DFT results

According to PBEsol, Fe2Co3Ni3 (Fmmm) (-4.5% uniaxial strain along [010]) has a d_max from Fe to its first coordination shell of 2.512 angstrom and an average transverse strain of 1.938 %. According to PBE, Fe2OF3 (Cmcm) (-0.5% biaxial strain in the (001) plane) (remark: not the ground state) has a d_max from Fe to its first coordination shell of 2.140 angstrom and a strain perpendicular to the (001) plane of 0.491 %. According to PBEsol, Fe3Co7 (Amm2) (-1% biaxial strain in the (001) plane) has a d_max from Fe to its first coordination shell of 2.498 angstrom and a strain perpendicular to the (001) plane of 0.854 %. At the PBEsol level, FeCoNi (Imm2) shows a d_max from Fe to its first coordination shell of 2.485 angstrom. According to PBE, ScFeRh (Imma) (+3% biaxial strain in the (001) plane) has a d_max from Fe to its first coordination shell of 2.542 angstrom and a strain perpendicular to the (001) plane of -3.102 %. At the PBE level, Fe2GeSi (P2_1) (at 1.5 GPa) shows a d_max from Fe to its first coordination shell of 2.838 angstrom and a relative change in volume ΔV/V_0 of -0.795 %. At the PBEsol level, FeCo2NiB4 (Amm2) (-1.2% uniaxial strain along [001]) shows a d_max from Fe to its first coordination shell of 2.105 angstrom and an average transverse strain of 0.391 %. At the PBE level, FeNi2 (Cmmm) (-0.75% biaxial strain in the (100) plane) shows a d_max from Fe to its first coordination shell of 2.529 angstrom and a strain perpendicular to the (100) plane of 0.875 %. According to PBE, MnFe2Co2Ni7 (Pmmm) (-1% biaxial strain in the (001) plane) has a d_max from Fe to its first coordination shell of 2.531 angstrom and a strain perpendicular to the (001) plane of 1.193 %. At the PBEsol level, FeSn2 (Fmmm) (-2% uniaxial strain along [001]) shows a d_max from Fe to its first coordination shell of 2.747 angstrom and an average transverse strain of 0.393 %. According to PBEsol, FePtNi6 (Pmm2) (+1% biaxial strain in the (001) plane) has a d_max from Fe to its first coordination shell of 2.542 angstrom and a strain perpendicular to the (001) plane of -0.907 %. At the rev-vdW-DF2 level, FeNiSSe (Pmm2) (-2% biaxial strain in the (001) plane) shows a d_max from Fe to its first coordination shell of 2.551 angstrom and a strain perpendicular to the (001) plane of 2.013 %. According to PBEsol, FeCoB2 (P2_1/m) (+1.2% biaxial strain in the (010) plane) has a d_max from Fe to its first coordination shell of 2.115 angstrom and a strain perpendicular to the (010) plane of -1.266 %. At the PBEsol level, ZrTi2FeNi2 (P2_1/m) (-1% biaxial strain in the (001) plane) shows a d_max from Fe to its first coordination shell of 2.964 angstrom and a strain perpendicular to the (001) plane of 1.119 %. At the PBE level, Zr2FeSe2S2 (Cm) (+0.5% biaxial strain in the (001) plane) shows a d_max from Fe to its first coordination shell of 2.478 angstrom and a strain perpendicular to the (001) plane of -0.371 %. According to PBEsol, Fe9PtPdNi (Amm2) has a d_max from Fe to its first coordination shell of 2.643 angstrom. According to PBEsol, MnFe2PdB2 (Cmm2) (+3% biaxial strain in the (100) plane) has a d_max from Fe to its first coordination shell of 2.879 angstrom and a strain perpendicular to the (100) plane of -2.765 %. According to PBEsol, MnFe2Pt3Ni6 (Pmm2) (+3.6% biaxial strain in the (100) plane) has a d_max from Fe to its first coordination shell of 2.667 angstrom and a strain perpendicular to the (100) plane of -4.289 %. At the PBE level, FeNi4 (C2/m) (+0.8% uniaxial strain along [100]) shows a d_max from Fe to its first coordination shell of 2.512 angstrom and an average transverse strain of -0.195 %. According to LDA, MnFe2Pt4Ni5 (Pmm2) (-2% biaxial strain in the (100) plane) has a d_max from Fe to its first coordination shell of 2.658 angstrom and a strain perpendicular to the (100) plane of 2.431 %. According to PBE, FeNi5O6 (C2/m) (+2% biaxial strain in the (001) plane) (remark: not the ground state) has a d_max from Fe to its first coordination shell of 2.157 angstrom and a strain perpendicular to the (001) plane of -2.252 %. According to PBE, β-FeB (Pnma) (-0.75% biaxial strain in the (001) plane) has a d_max from Fe to its first coordination shell of 2.165 angstrom and a strain perpendicular to the (001) plane of 0.601 %. At the PBE level, KFeTe2 (C2/c) (+1.5% biaxial strain in the (010) plane) shows a d_max from Fe to its first coordination shell of 2.563 angstrom and a strain perpendicular to the (010) plane of -0.991 %. According to PBE, Ni3Fe (C2/m) (-0.5% biaxial strain in the (001) plane) has a d_max from Fe to its first coordination shell of 2.512 angstrom and a strain perpendicular to the (001) plane of 0.488 %.